Crystal	Symmetry	Method	Calculated band gap E_g [eV]	experiment
wurtz-stannite Li2CdSiS4	-	HSE06	3.9	band gap 3.76 eV (orthorhombic)
Ba3Ti3O6(BO3)2	P-62m, hexagonal	HSE06	3.7	-
AgZn3GaS5	P1	GW (G0W0@r2SCAN)	3.1	-
Si3As4	P-43m, cubic	HSE06	0.9	-
BaCa2Ti2H14	I4/mmm	r2SCAN	1.7	-
CdSb2	I4122, tetragonal	HSE06	0.4	-
CaLaMgTaO6	Pc	r2SCAN	4.7	-
lanthanum oxynitrate (LaO(NO3))	Pmmn, orthorhombic	G0W0 with spin-orbit coupling	5.5	-